Computed values

Q: What does r2SCAN give for monoclinic CuCrTe₄ [P2/m, No. 10]?
A: The N(E) within ~0.2 eV of EF is 0.286 states/eV per atom, the spin polarisation in the vicinity of the Fermi level is -23.27 % and the largest local spin magnetic moment μ_spin is 3.173 Bohr magnetons.

Task: estimate the r2SCAN result for CuAu-ordered silver indium selenide.
Answer: E_f -0.52 eV/atom
As measured, AgInSe2 (I-42d) has a formation enthalpy of -241.8 kJ/mol.

Task: estimate the r2SCAN result for monoclinic RbAsF₄ [C2, No. 5].
Answer: static relative permittivity 6.0

Task: estimate the rVV10 result for trigonal ZrIn₂F₆ [P-3m1, No. 164].
Answer: mean atomic volume 17.7 Å^3/atom

Q: What does r2SCAN give for LaSeO3Cl [P21/m]?
A: The E_f is -2.19 eV/atom.

Q: What does HSE06 give for CuSnBi [F-43m]?
A: The mean atomic volume is 24.5 Å^3/atom.

Q: What does GAM give for orthorhombic Sn₂VTa [Imm2, No. 44] (remark: doubtful: it includes the strain energy of another functional's geometry)?
A: The formation energy referenced to the P6/mmm phases of VSn and TaSn is 25.67 meV atom⁻¹.

Q: What does SG4 give for tetragonal SnInZr₂ [P4/mmm, No. 123]?
A: The E_f is -0.48 eV/atom.

Q: What does r2SCAN give for monoclinic InAuPd₄ [C2/m, No. 12]?
A: The lattice parameter a is 8.926 Å, the b lattice parameter is 3.934 Å, the c lattice constant is 5.773 Å, the mass per unit volume is 12.73 g/cm3, the nearest-neighbor distance averaged over all atoms is 2.810 Å and the β angle of the conventional unit cell is 108.4 degrees.

Q: What does GAM give for tetragonal InZn₂Y₃ [P4/mmm, No. 123]?
A: The E_f is -0.32 eV/atom.

Q: What does r2SCAN give for monoclinic PbZnSr₂S₄ [P2/m, No. 10]?
A: The average of the 6 shortest interatomic distances from the Zn site is 2.777 Å.

Q: What does PET-OMAD-S (machine-learned potential) give for KCu3Se2 [P-3m1]?
A: The minimum optical phonon frequency ω_min at the Γ point (imaginary modes negative) is 47.68 1/cm.

Task: estimate the LDA result for tetragonal Au₂Ca₃SrSb₂ [P-4m2, No. 115].
Answer: E_f -0.97 eV/atom

Q: What does r2SCAN-L give for CaAg2In [Fm-3m]?
A: The E_f is -0.28 eV/atom.

Q: What does HSE06 give for Cd4SbAsBr2 [I-4] (remark: without LO-TO splitting)?
A: The ω_max(Γ) is 232 1/cm.

Q: What does HISS give for monoclinic ordered Ge₀.₂₅Si₀.₇₅ [C2/m, No. 12]?
A: The theoretical minimum direct band gap is 1.692 eV.

Q: What does BLYP give for orthorhombic Al₃RhCo₂ [Cmmm, No. 65]?
A: The N(E) within ~0.2 eV of EF is 0.480 states/eV per atom.

Task: estimate the CAM-B3LYP result for Rb2SeO2F4 [I4/mmm].
Answer: mean atomic volume 17.8 Å^3/atom

Q: What does LDA give for rhombohedral ordered Rb₂S₀.₅Te₀.₅ [R-3m, No. 166] (remark: doubtful: it includes the strain energy of another functional's geometry)?
A: The E_f is -1.05 eV/atom.

Task: estimate the DD-RSH-CAM result for BaSe [P63/mmc].
Answer: theoretical minimum direct band gap 3.373 eV
Experimentally, BaSe (NaCl type, Fm-3m) has a smallest direct gap of 3.66 eV (single crystal, 2 K, direct gap at X point).

Q: What does r2SCAN+rVV10 give for tetragonal IrTi₄ [I4/m, No. 87]?
A: The mean atomic volume is 15.9 Å^3/atom.

Q: What does PBEsol give for tetragonal CdBeSi₂P₄ [I-4, No. 82]?
A: The C13 is 66.11 GPa, the C33 is 139.5 GPa, the C44 is 66.29 GPa, the VRH Poisson's ratio is 0.256, the speed of sound (longitudinal, polycrystalline) is 6.876 km s⁻¹ and the polycrystalline transverse sound velocity is 3.938 km s⁻¹.

Task: estimate the TPSS result for orthorhombic Ru₃AgYb₂Si₄ [C222, No. 21] (remark: doubtful: it includes the strain energy of another functional's geometry).
Answer: E_f -0.64 eV/atom

Q: What does PBEsol+D3(BJ) give for Cd3STe2 [Imm2]?
A: The E_f is -0.36 eV/atom.